DFT results

r2SCAN predicts that the (101̄0) facet of PrVGe₃ [No. 194] (terminated by Ge over Pr) has a surface energy per unit area of 1.15 J/m^2.
r2SCAN predicts that the (121) surface of Sr3MgGe2 [Ibam] (ending in Sr over Sr) has a surface energy per unit area of 0.58 J/m^2.
r2SCAN+U predicts that the (001) facet of perovskite YCrO₃ (terminated by O over 2 O and Y) has a surface energy per unit area of 1.93 J/m^2.
r2SCAN gives the (101) surface of Ca2CuO3 [Immm] (ending in Ca over O) a surface energy per unit area of 1.35 J/m^2.
r2SCAN gives the (001) facet of CrB-type ScSi (terminated by ScSi over ScSi) a surface energy per unit area of 1.46 J/m^2.
r2SCAN+U predicts that the (11-1) surface of NaMnGe2O6 [C2/c] (ending in NaO over Ge) has a surface energy per unit area of 0.82 J/m^2.
r2SCAN+U gives the (010) surface of Sc2V2O7 [P-1] (ending in O over O, Sc, V, O and O) a surface energy per unit area of 0.98 J/m^2.
r2SCAN predicts that the (100) facet of Wadsley–Roth Nb₉VO₂₅ (terminated by half a layer of O over NbO₂) has a surface energy per unit area of 0.95 J/m^2.